Simulation summary

crystal  symmetry  functional  GH [GPa]  Young's modulus E in the Hill approximation [GPa]  Hill-averaged Poisson ratio  empirically estimated Vickers hardness [GPa]  longitudinal sound velocity vl (polycrystalline) [km s⁻¹]  polycrystalline transverse sound velocity [km s⁻¹]
InBSbAs  Pmm2  PET-OMat-S (machine-learned potential)  19.72  53.54  0.357  2.978  3.947  1.860